DFT results

r2SCAN+rVV10 run on P6_3/mmc Zr (0001)/Pmc2_1 InGaN2 (010) [wurtzite (10-10)] stack (remark: this method failed a lab check: work of separation) finished: work of separation W_sep = 3.86 J/m^2
r2SCAN+rVV10 run on Pm-3m ScF3 (110)/P4/nmm LaCuOS (102) stack finished: work of separation W_sep = 1.05 J/m^2, shortest interatomic distance across the interface = 1.99 Å, interfacial dipole energy = 2.68 eV
r2SCAN+rVV10 run on Fm-3m Co (100)/I4mm BaSrTi2O6 (110) [perovskite (100)] stack (remark: this method failed a lab check: work of separation) finished: work of separation W_sep = 1.94 J/m^2
r2SCAN+rVV10 run on WO3 (−101) with a Be (0001) overlayer (remark: this method failed its lab check) finished: work of separation W_sep = 1.09 J/m^2, interfacial work of adhesion (bounded above by 2γ of the metal) = 1.09 J/m^2, Young's contact angle = 117 degrees
r2SCAN+rVV10 run on P4/nmm LaCuOSe (100)/P-42_1m BaTe3 (100) stack finished: work of separation W_sep = 0.51 J/m^2, shortest interatomic distance across the interface = 2.66 Å, interfacial dipole energy = -0.78 eV
r2SCAN+rVV10 run on R-3c Al2O3(0001) on P-1 In4Sn3O12(001) finished: work of separation W_sep = 1.90 J/m^2, shortest interatomic distance across the interface = 1.77 Å, interfacial dipole energy = 0.47 eV
r2SCAN+rVV10 run on Fddd RuAl2(001) on Cmcm BaZnOS(010) finished: work of separation W_sep = 1.05 J/m^2, shortest interatomic distance across the interface = 2.43 Å, interfacial dipole energy = 1.06 eV
r2SCAN+rVV10 run on Pnma SrCaSn (001)/F-43m ZnTe (111)B stack finished: work of separation W_sep = 1.23 J/m^2, shortest interatomic distance across the interface = 2.75 Å, interfacial dipole energy = -2.08 eV